Computed values

hybrid DFT (HSE06) run on V2ZnN(11-20) surface (R-3m, No. 166), film thickness 5.7 Å (remark: doubtful: it includes the strain energy of another functional's geometry) finished: surface energy = 2.27 J/m2
DFT (r2SCAN) run on In4AlP5(100) surface (I-4m2, No. 119), film thickness 6.1 Å finished: surface energy = 0.83 J/m2
hybrid DFT (HSE06) run on HfFePtAl (F-43m), (110) surface, 4.4 Å film (remark: doubtful: it includes the strain energy of another functional's geometry) finished: surface energy = 1.49 J/m2
DFT-LDA run on YRh2Zn4 (P42/mnm), (100) surface, 14.7 Å film (remark: doubtful: it includes the strain energy of another functional's geometry) finished: surface energy = 2.21 J/m2
hybrid DFT (HSE06) run on Hf4CoAg(110) surface (P4/mmm, No. 123), film thickness 8.9 Å (remark: doubtful: it includes the strain energy of another functional's geometry) finished: surface energy = 2.04 J/m2
r²SCAN+SOC run on SrPd5Bi2 (Immm), (001) surface, 11.5 Å film (remark: doubtful: it includes the strain energy of another functional's geometry) finished: surface energy = 0.87 J/m2
r²SCAN+D4 run on Ca3Zn2Si4(110) surface (C2/m, No. 12), film thickness 7.7 Å finished: surface energy = 1.10 J/m2
DFT (PBEsol) run on Cs5CuBi2(11-20) surface (R-3m, No. 166), film thickness 6.4 Å finished: surface energy = 0.16 J/m2
PBEsol+D3(BJ) run on distrontium silicate(001) surface (Fddd, No. 70), film thickness 9.7 Å (remark: doubtful: it includes the strain energy of another functional's geometry) finished: surface energy = 1.10 J/m2
HSE12 run on TaNbCo(110) surface (Fmmm, No. 69), film thickness 8.5 Å (remark: doubtful: it includes the strain energy of another functional's geometry) finished: surface energy = 3.00 J/m2
HISS run on Pd5Sn2(010) surface (Ibam, No. 72), film thickness 12.5 Å (remark: doubtful: it includes the strain energy of another functional's geometry) finished: surface energy = 1.45 J/m2
DFT (PBEsol) run on Cr2Pd6Ni(001) surface (Fmmm, No. 69), film thickness 11.6 Å (remark: not the ground state) finished: surface energy = 2.05 J/m2
hybrid DFT (HSE06) run on HfPdAgAl(110) surface (F-43m, No. 216), film thickness 6.8 Å (remark: doubtful: it includes the strain energy of another functional's geometry) finished: surface energy = 1.49 J/m2
PET-OMAD-S (machine-learned potential) run on Pt7Ag5 (P2/m), (100) surface, 11.9 Å film finished: surface energy = 1.79 J/m2
PET-MAD-S 1.6 (machine-learned potential) run on Ir2Rh(001) surface (I41/amd, No. 141), film thickness 22.9 Å finished: surface energy = 2.78 J/m2
mBEEF run on CeFe2P2 (I4/mmm), (100) surface, 7.6 Å film (remark: doubtful: it includes the strain energy of another functional's geometry) finished: surface energy = 1.77 J/m2
DFT (PBEsol) run on Ru2CoNi3(11-20) surface (P3m1, No. 156), film thickness 6.5 Å finished: surface energy = 2.88 J/m2
HSE12 run on Rh2NiSn(110) surface (Fm-3m, No. 225), film thickness 8.6 Å (remark: doubtful: it includes the strain energy of another functional's geometry) finished: surface energy = 0.69 J/m2
hybrid DFT (HSE06) run on RbAgH2Br4(010) surface (I222, No. 23), film thickness 12.1 Å finished: surface energy = 0.03 J/m2
DFT (r2SCAN) run on Nb5Ir4Pd (P4/mmm), (110) surface, 4.0 Å film finished: surface energy = 2.60 J/m2
PBEsol+SOC run on MnNi3 (I4/mmm), (100) surface, 3.5 Å film (remark: not the ground state) finished: surface energy = 2.44 J/m2
DFT (r2SCAN) run on NaAsS2(001) surface (C2/c, No. 15), film thickness 11.0 Å finished: surface energy = 0.15 J/m2
DFT-LDA run on YRhAu2(100) surface (I-4m2, No. 119), film thickness 10.4 Å (remark: doubtful: it includes the strain energy of another functional's geometry) finished: surface energy = 1.85 J/m2
hybrid DFT (HSE06) run on Sc2MoSi2(100) surface (P4/mbm, No. 127), film thickness 6.7 Å (remark: doubtful: it includes the strain energy of another functional's geometry) finished: surface energy = 2.43 J/m2
DFT (PBEsol) run on V5Cr (Cmmm), (100) surface, 10.4 Å film finished: surface energy = 2.83 J/m2
DFT (r2SCAN) run on YFe2BSi(100) surface (I4mm, No. 107), film thickness 7.4 Å finished: surface energy = 1.97 J/m2
DFT (PBEsol) run on Nb2Ru6B(111) surface (Fm-3m, No. 225), film thickness 9.1 Å finished: surface energy = 2.99 J/m2
r²SCAN+rVV10 run on Ta2MoN3(11-20) surface (P-6m2, No. 187), film thickness 7.3 Å (remark: doubtful: it includes the strain energy of another functional's geometry) finished: surface energy = 3.07 J/m2
r²SCAN+SOC run on Ag5SnSe6(010) surface (C2/m, No. 12), film thickness 17.3 Å (remark: doubtful: it includes the strain energy of another functional's geometry) finished: surface energy = 0.49 J/m2
DFT (PBEsol) run on TlSbTeO6(11-20) surface (P312, No. 149), film thickness 5.3 Å finished: surface energy = 0.69 J/m2
r²SCAN+rVV10 run on TiNb3C2As2(11-20) surface (P3m1, No. 156), film thickness 6.5 Å (remark: doubtful: it includes the strain energy of another functional's geometry) finished: surface energy = 2.63 J/m2
PET-MAD-S 1.6 (machine-learned potential) run on CsSnBi (P63mc), (10-10) surface, 15.8 Å film finished: surface energy = 0.42 J/m2